Simulation summary

compound & space group & theory & largest atomic moment [μB] & magnetisation [T] & size of the spin polarisation at Fermi level [%] & lead of parallel spins over the best other order [meV per magnetic atom] \\
\hline
orthorhombic Nb2Mn2FeAl & Cmcm, No. 63 & r²SCAN & 2.39 & 0.00 & 0.00 & -64 \\